| formula | symmetry | theory | V/N [Å^3/atom] |
|---|---|---|---|
| YbMgNi4 | F-43m | r²SCAN | 13.7 |
| Ba3Pd2 | R-3c | r²SCAN | 40.1 |